Computed values

DFT-PBE run on hexagonal Ti₂CSe [P6₃/mmc] finished: volume per atom = 13.5 Å³/atom
r2SCAN+rVV10 run on tetragonal FeCrReO₆ [P4̄2₁m] finished: volume per atom = 10.2 Å³/atom
r2SCAN+rVV10 run on trigonal CaMg₃I₈ [P3̄m1] finished: volume per atom = 35.6 Å³/atom
DFT-PBE run on Ba2GdTaSe6 [P21/c] finished: volume per atom = 29.5 Å³/atom